NbIr2Rh (space group P4/mmm), neutral Ir-on-Nb antisite, 32-atom cell, from the pure elements by r2SCAN → formation energy 3.56 eV
Ba5BiAs2 (space group I4/mcm), neutral Ba vacancy (4-fold site), 32-atom cell, from the pure elements by PBEsol (remark: doubtful: it relaxed to a cell whose proportions differ from the given one's by over 8%) → formation energy 1.03 eV
Sr8AuAs5 (space group I-4), neutral C interstitial, 28-atom cell, from the pure elements by rev-vdW-DF2 (remark: doubtful: it includes the strain energy of another functional's geometry) → formation energy 3.11 eV
Al3NiRh2 (space group P-3m1), neutral Ni-on-Rh antisite, pure-element reservoirs, 36-atom supercell by r2SCAN → formation energy 0.86 eV
Sr3PdGa3 (space group P-1), neutral Ga vacancy (next to 2 Ga), 28-atom cell, from the pure elements by PBEsol → formation energy 1.05 eV
ordered In0.5Al0.5P0.75As0.25 (space group Fmm2), neutral native In interstitial, pure-element reservoirs, 32-atom supercell by PET-OMat-S (machine-learned potential) → formation energy 3.51 eV
Br5Cs2Tl3 (space group C2/m), neutral interstitial F, pure-element reservoirs, 30-atom supercell by vdW-DF-C09 (remark: doubtful: it includes the strain energy of another functional's geometry) → formation energy -1.70 eV
Al4CdP4Se (space group R3m), neutral Al vacancy (site 4 of 4), pure-element reservoirs, 40-atom supercell by r2SCAN → formation energy 5.34 eV